Simulation summary

* Ag4SnSiS2Te4 (Cm): GGA-PBEsol enthalpy of mixing ΔH_mix from the Cmc21 end members Ag2SnSTe2 and Ag2SiSTe2 -4.859 meV per atom